Within LMBJ, the Mg_Sc defect (site 2 of 2) in YSc2GaN4 (Pm, monoclinic) (1 in every 8 substituted) is found to have a M_tot per cell of 0.926 μB and a maximum site-projected spin moment of 0.219 μB. PtNi5Al6 (P4/mmm) was studied in HLE17, where its DOS within ~0.4 eV of E_F equals 0.341 states/eV per atom. FePt9Ga2 (P4/mmm, tetragonal) was studied in r2SCAN meta-GGA (remark: not the ground state), where its DOS within ~0.4 eV of E_F equals 0.596 states/eV per atom, its spin polarisation in the vicinity of the Fermi level equals 5.35 % and its maximum site-projected spin moment equals 3.648 μB. Within r2SCAN+rVV10, Ir4Al3Sn3 (P2/m, monoclinic) is found to have a formation energy per atom of -0.5 eV/atom.